DFT results

- ordered Sc5Sb1.5As1.5 (space group P-62m), neutral Sc antisite on the As site (ScAs), 32-atom host supercell: PBEsol density of states within about 0.4 eV of the Fermi energy 0.922 states/eV per atom
- Pd3In (space group Pm-3m), Ta dopant on an In site (TaIn), sublattice concentration 1/8: HISS density of states within about 0.4 eV of the Fermi energy 0.327 states/eV per atom
- Au3Ag2Zn2 (space group C2/m), Al dopant on a Zn site (AlZn), sublattice concentration 1/8: PBEsol density of states within about 0.4 eV of the Fermi energy 0.251 states/eV per atom
- η2-AlCu, neutral Cu-site vacancy (VCu) (site 2 of 3), 30-atom host supercell: r2SCAN density of states within about 0.4 eV of the Fermi energy 0.199 states/eV per atom
- Mg4IrPdIn2 (space group P-6m2): vdW-DF-cx density of states within about 0.4 eV of the Fermi energy 0.438 states/eV per atom
- AgZn7Ga4 (space group P-3m1): OFR2 density of states within about 0.4 eV of the Fermi energy 0.306 states/eV per atom
- VW2MoSi8 (space group P4/mmm): PBEsol density of states within about 0.4 eV of the Fermi energy 0.232 states/eV per atom
- Y4PSe2S (space group P2/m), Br dopant on a S site (BrS), sublattice concentration 1/4: rev-vdW-DF2 density of states within about 0.4 eV of the Fermi energy 0.407 states/eV per atom
- MnAgIn2Te4 (space group I-42m), Re substituting for Mn, 1 in 4: optPBE-vdW density of states within about 0.4 eV of the Fermi energy 0.371 states/eV per atom, spin polarization near EF -26.31 %, total magnetization of the cell 14.02 μ_B, highest spin moment of any atom 4.121 μ_B
- NiAs-type PtSn (space group P6_3/mmc), Hf dopant on a Sn site (HfSn), sublattice concentration 1/16: MS-B86bl density of states within about 0.4 eV of the Fermi energy 0.347 states/eV per atom
- Ba2Zn7In (space group C222), La dopant on a Ba site (LaBa), sublattice concentration 1/6: SG4 density of states within about 0.4 eV of the Fermi energy 0.603 states/eV per atom
- Sc4InN3 (space group P6_3/mmc), neutral Sc antisite on the In site (ScIn), 48-atom host supercell: HSE06 density of states within about 0.4 eV of the Fermi energy 0.269 states/eV per atom
- Hg2NbF6 (space group P-31m), neutral Hg-site vacancy (VHg), 27-atom host supercell: HSE06 density of states within about 0.4 eV of the Fermi energy 0.059 states/eV per atom
- Ta2TiCr3P3 (space group Amm2): HSE12s density of states within about 0.4 eV of the Fermi energy 0.202 states/eV per atom
- RuCoNi2Si8 (space group I4/mmm), neutral Ru antisite on the Si site (RuSi) (site 1 of 2), 24-atom host supercell: PBEsol (remark: doubtful: it relaxed to a cell whose proportions differ from the given one's by over 8%) density of states within about 0.4 eV of the Fermi energy 0.316 states/eV per atom
- ordered EuZn2Si0.5Ge1.5 (space group Amm2): HSE06 density of states within about 0.4 eV of the Fermi energy 0.237 states/eV per atom, spin polarization near EF 20.59 %, highest spin moment of any atom 6.969 μ_B
- FePtPdNi (space group Amm2), neutral Pt-on-Ni antisite (site 1 of 2), 32-atom cell: r2SCAN density of states within about 0.4 eV of the Fermi energy 0.636 states/eV per atom, spin polarization near EF -52.99 %, total magnetization of the cell 39.57 μ_B, highest spin moment of any atom 3.484 μ_B
- PtCu6Zn (space group P4/mmm), Sn dopant on a Zn site (SnZn), sublattice concentration 1/4: r2SCAN density of states within about 0.4 eV of the Fermi energy 0.284 states/eV per atom
- TiMo2Si2C5 (space group R3m), W dopant on a Ti site (WTi), sublattice concentration 1/4: BEEF-vdW density of states within about 0.4 eV of the Fermi energy 0.368 states/eV per atom
- UAsSb (space group P4/nmm): SOGGA11 density of states within about 0.4 eV of the Fermi energy 1.954 states/eV per atom, highest spin moment of any atom 1.589 μ_B
- Ti2Co3Al3 (space group P4mm), neutral Al vacancy (12-fold site), 32-atom cell: LDA density of states within about 0.4 eV of the Fermi energy 0.715 states/eV per atom
- TaGe2 (space group P6_222), Ni dopant on a Ge site (NiGe) (site 2 of 2), Ni doping level: 16.7%: OFR2 density of states within about 0.4 eV of the Fermi energy 0.590 states/eV per atom
- Zr4IrGa (space group P4/mcc), neutral Zr-on-Ga antisite, 24-atom cell: PBEsol density of states within about 0.4 eV of the Fermi energy 1.141 states/eV per atom
- BaLaFeO4 (space group I4mm), neutral Ba antisite on the La site (BaLa), 35-atom host supercell: r2SCAN density of states within about 0.4 eV of the Fermi energy 0.102 states/eV per atom, spin polarization near EF 5.13 %, total magnetization of the cell 23.71 μ_B, highest spin moment of any atom 3.867 μ_B
- CoPd3Zr2Si4 (space group C222): TPSS density of states within about 0.4 eV of the Fermi energy 0.489 states/eV per atom, spin polarization near EF 2.95 %, highest spin moment of any atom 0.875 μ_B
- BaSi (space group Pnma), neutral Ba-site vacancy (VBa), 32-atom host supercell: PBEsol+D3 density of states within about 0.4 eV of the Fermi energy 0.492 states/eV per atom
- IrAgBi2O8 (space group P2/m): vdW-DF2 density of states within about 0.4 eV of the Fermi energy 0.539 states/eV per atom
- PdInPb (space group Ima2): OFR2 density of states within about 0.4 eV of the Fermi energy 0.381 states/eV per atom, E_mix (ref. PdIn2 and PdPb2, both I4/mcm) 1.716 meV atom⁻¹
- Nb2W2SeTe7 (space group P3m1), Bi substituting for Te (site 6 of 7), 1 in 21: HSE06 density of states within about 0.4 eV of the Fermi energy 0.358 states/eV per atom
- L12 Ni3Sn (space group Pm-3m): TM density of states within about 0.4 eV of the Fermi energy 0.817 states/eV per atom
- PtNi2Ag3O6 (space group C2/m), neutral Ni antisite on the Ag site (NiAg) (site 1 of 2), 36-atom host supercell: mBEEF density of states within about 0.4 eV of the Fermi energy 0.314 states/eV per atom, spin polarization near EF 70.46 %, total magnetization of the cell 9.726 μ_B, highest spin moment of any atom 1.496 μ_B
- fct CoPt, Lu dopant on a Pt site (LuPt), sublattice concentration 1/16: PBEsol density of states within about 0.4 eV of the Fermi energy 1.180 states/eV per atom, spin polarization near EF -56.92 %, total magnetization of the cell 33.69 μ_B, highest spin moment of any atom 1.843 μ_B